DFT results

cubic MnPtPdCu in F-43m by PBEsol (remark: not the ground state) → magnetization M 1.08 μB/atom
monoclinic VSSe in Cm by BEEF-vdW → magnetization M 0.30 μB/atom
monoclinic NpSi in P21/m, +1.5% biaxial strain in the (100) plane by HSE06 → magnetization M 0.00 μB/atom
RbCuMnTe2 in I-4m2 by LDA → magnetization M 0.98 μB/atom